near-interface Pt–H complex (Pt on the Si site) in Si3N4/Si(001), located in Si, interface 1 at a distance of 3.9 Å | DFT-r2SCAN (remark: one site in one model; not checked against measurements) | binding energy (positive = bound) relative to interstitial H located 8.5 Å into the Si, with the Fermi level at the Si valence band maximum: 0.78 eV | BE vs. interstitial H at depth 8.5 Å in Si (EF at Si midgap, positive = bound): 1.09 eV | binding energy relative to interstitial H at a depth of 8.5 Å in the Si (positive if bound) with the Fermi level at the Si conduction band minimum: 1.50 eV